When B substituting for Ge in Cu2CoGeS4 in I-42m (1 in 4) is calculated with r²SCAN+rVV10 (remark: not the ground state; doubtful: the moment doesn't fit the electron count, so bands are partly filled on this k-mesh), the net magnetic moment of the simulation cell (spin only) is 12.03 Bohr magnetons and the maximum local spin moment is 2.337 Bohr magnetons.

When Ca2AlCrF10 in P-1, #2 is calculated with SevenNet-0+D3(BJ) (machine-learned potential), the G_VRH is 31.52 GPa, the Young's modulus E in the Hill approximation is 78.82 GPa, the ω_max(Γ) of the simulation cell is 663.7 cm-1, the energy of mixing ΔE_mix (reference states: CaCrF5 and CaAlF5, both in space group C2/c) is -1.877 meV per atom, the Poisson's ratio νH in the Hill approximation is 0.250 and the polycrystalline longitudinal elastic wave velocity vl is 5.634 km/s.

We ran v2-sregTM on a (001) thin film of Y2O3 (about 13 Å thick) and found that its theoretical band gap is 2.51 eV.

We ran TM on VCrGe2O8 in Imm2, #44 and found that its total magnetic moment per atom is 0.25 μ_B/atom.

When a neutral selenium-on-tellurium antisite defect (Se_Te) (site 6 of 6) in Sn3Ge4SeTe6 in Cm, #8 (42-atom cell) is calculated with DFT-HSE06, the theoretical widest DOS gap near the Fermi level EF is 0.320 eV and the theoretical ε(lowest unoccupied) − ε(highest occupied) is 0.320 eV.

When a neutral magnesium vacancy (V_Mg) (12-fold site) in Mg3Sc4Cu in P4/mmm, #123 (32-atom cell, from the pure elements) is calculated with DFT-PBEsol, the formation enthalpy is 1.84 eV.

When the (010) surface of GaAlS3 in Pnma (5.3 Å film) is calculated with DFT-HSE06, the electron affinity χ is 3.83 eV.

We ran DFT-HSE06 on the Pd3CuGa2(110) surface in P4/mmm, #123 (4.4 Å film) and found that its theoretical band gap is 0.00 eV.

When GaAlCl4 in P21/c, #14 is calculated with DFT-HSE06, the theoretical Eg^dir is 5.369 eV.

When the BaCaAu2As2(11-20) surface in P-3m1, #164 (8.9 Å film) is calculated with MS1 (remark: doubtful: it includes the strain energy of another functional's geometry), the surface formation energy is 0.76 J/m².

When the Pd6ZnIn5(010) surface in C2/m, #12 (13.7 Å film) is calculated with HISS (remark: doubtful: the k-mesh, or the interpolation on it, may be too coarse), the density of states N(E) averaged over approximately EF ± 0.2 eV is 0.320 states/eV per atom.

We ran r²SCAN+D3(BJ) on Zr2Pt2SSe7 in P3m1 and found that its density of states N(E) averaged over approximately EF ± 0.4 eV is 0.140 states/eV per atom.

We ran vdW-DF2 on a free-standing 2D crystal of In2Ga2Se3Te in Pm, #6 (2 layers) and found that its electron affinity χ is 5.35 eV.

When the (110) surface of Sc4HfCu5 in P4/mmm (9.0 Å film) is calculated with DFT-PBEsol, the surface formation energy is 1.49 J/m².

We ran DFT-r2SCAN on YRhAu2 in P4/mmm, #123 and found that its cell parameter a is 4.080 Å and its unit-cell edge length c is 4.348 Å.

When the Mg4Zn3(0001) surface in P63/m, #176 (9.2 Å film) is calculated with DFT-HSE06, the electron work function is 3.86 eV.